Task: estimate the PET-OMAD-S+D3(BJ) (machine-learned potential) result for the strontium magnesium tungsten oxide Sr2MgWO6 in I4/m.
Answer: volume 12 Å³ per atom